Calculated properties

Q: What does DFT-r2SCAN give for Ca<sub>2</sub>Au<sub>4</sub>Al<sub>5</sub> (space group Fmmm, No. 69)?
A: The absorptive part of the interband relative permittivity at 3 eV is 10 and the absorptive part of the interband relative permittivity at 5 eV is 4.8.

Q: What does r2SCAN shifted to the HSE06 gap give for ThMo6S8 (space group R-3)?
A: The refractive index perpendicular to the c axis at 589 nm is 4.89 and the refractive index along the c axis at 589 nm is 4.35.

Task: estimate the DFT-r2SCAN result for Ho<sub>2</sub>CoGe<sub>2</sub> (space group C2/m, No. 12).
Answer: 4p-projected electron count per Ge site in the occupied bands 3.1 and occupied Ge 4p band center relative to the Fermi level -2.90 eV

Q: What does r2SCAN+rVV10 give for C<sub>7</sub>H<sub>7</sub>CuNO<sub>6</sub> (space group C2/c, No. 15)?
A: The compression modulus is 37 GPa.

Task: estimate the DFT-r2SCAN result for Y2HfZn6 (space group P6/mmm).
Answer: yttrium 4d density of states at the Fermi energy per eV per yttrium atom 0.90, hafnium 5d density of states at the Fermi energy per eV per hafnium atom 1.38 and zinc 3d density of states at the Fermi energy per eV per zinc atom 0.015

Task: estimate the DFT-r2SCAN result for RhPdZnIn (space group Pmmm, No. 47).
Answer: average Bader charge of Rh -0.59 e, average Bader charge of Pd -0.55 e, average Bader charge of Zn 0.44 e and average Bader charge of In 0.70 e

Q: What does DFT-HSE06 give for Ca<sub>4</sub>MgSi<sub>2</sub>N<sub>6</sub> (space group Fddd, No. 70)?
A: The calculated band gap is 3.65 eV.

Task: estimate the r2SCAN+rVV10 result for Rb<sub>3</sub>Sc<sub>2</sub>PaTe<sub>6</sub> (space group C2/m, No. 12).
Answer: calculated E<sub>gap</sub> with SO coupling 0.00 eV

Task: estimate the r2SCAN+U+rVV10 result for potassium hexachloromolybdate(III) (space group P2<sub>1</sub>/c, No. 14).
Answer: single-crystal elastic constant C11 39.1 GPa, single-crystal elastic constant C12 18.3 GPa, single-crystal elastic constant C13 13.6 GPa, single-crystal elastic constant C22 32.6 GPa, single-crystal elastic constant C23 15.2 GPa and single-crystal elastic constant C33 36.2 GPa

Q: What does DFT-r2SCAN give for YPdAuSi<sub>2</sub> (space group I-4m2, No. 119)?
A: The reflectivity (450 nm) is 42 %, the reflectivity (550 nm) is 46 %, the reflectivity (633 nm) is 51 % and the reflectivity (650 nm) is 51 %.

Q: What does r2SCAN+rVV10 give for Y4SnTe2Se (space group P2/m)?
A: The avg. Bader vol. (Y) is 17.0 Å3, the avg. Bader vol. (Sn) is 40.7 Å3, the avg. Bader vol. (Te) is 40.9 Å3 and the avg. Bader vol. (Se) is 33.6 Å3.

Q: What does r2SCAN+U give for cubic CdMn<sub>7</sub>O<sub>12</sub>?
A: The D(E<sub>F</sub>) is 0.12 per eV per atom.